Within PBE+D3(BJ), a 2D sheet of trigonal zirconium molybdate [P-3m1] (2L) is found to have an EA of 5.6 eV.

Within r²SCAN, rhombohedral magnesium peroxide(11-20) [R-3m] (t_film = 6.3 Å) is found to have an EA of 2.0 eV.

The (11-20) surface of CuGaPCl [R3m] (5.8 Å film) was studied in RPBE, where its EA equals 4.2 eV.

rock-salt barium oxide(001) [Fm-3m] (t_film = 14.0 Å) was studied in rev-vdW-DF2, where its EA equals 1.5 eV. Experiment gives BaO (Fm-3m) an electron affinity of 0.6 eV (approximate, oxide cathode, photoemission and absorption thresholds).

Within PBE+D3(BJ), a 2D sheet of rhombohedral BiSbTe3 [R3m] (3L) (remark: doubtful) is found to have an EA of 4.5 eV.

The (11-20) surface of delafossite CuGaO2 [R-3m] (7.4 Å film) was studied in r2SCAN+D4, where its EA equals 3.7 eV.

Within GGA-PBE, rhombohedral Pb2SSe(11-20) [R-3m] (t_film = 4.3 Å) is found to have an EA of 3.2 eV.

Within PBE+D3(BJ), 3C-silicon carbide(110) (4.6-Å-thick slab passivated with hydrogen) is found to have an EA of 2.5 eV.

A 2D sheet of HfS6Zr2 was studied in PW91, where its EA equals 5.2 eV.

Within PBE0@PBE, a 2D sheet of portlandite (CaH2O2) (layer number N = 1) is found to have an EA of 0.6 eV.

Within GGA-PBEsol, a 2D sheet of Ga2In4S5Se (remark: doubtful) is found to have an EA of 4.5 eV.

Within PBE0@PBE, the (100) surface of AgLiS [Cmcm] (6.8 Å film) is found to have an EA of 2.3 eV.

A 2D sheet of monoclinic S3Sb4Te3 [Cm] (2L) was studied in vdW-DF-C09 (remark: doubtful), where its EA equals 4.3 eV.

A 2D sheet of monoclinic ClCuTe2 [P21/c] (3L) was studied in PBE+D3(BJ), where its EA equals 4.5 eV.

A 2D sheet of 1T-platinum disulfide [P-3m1] (4L) was studied in LDA, where its EA equals 5.2 eV.

The (100) surface of SnSiGe2 [C2/m] (20.5 Å film, hydrogen-capped) was studied in SCAN, where its EA equals 4.2 eV.